Computed values

When Ba4GeTeI2 [P2/m] is calculated with SevenNet-l3i5 (machine-learned potential), the polycrystalline shear modulus in the Voigt-Reuss-Hill approximation is 9.00 GPa, the Young's modulus E in the Hill approximation is 23.56 GPa, the Poisson's ratio (Voigt–Reuss–Hill average) is 0.308, the longitudinal sound speed in the polycrystalline material is 2.667 km/s, the S-wave velocity of the polycrystalline material is 1.404 km/s and the Debye temperature from elastic wave velocities is 130.8 K.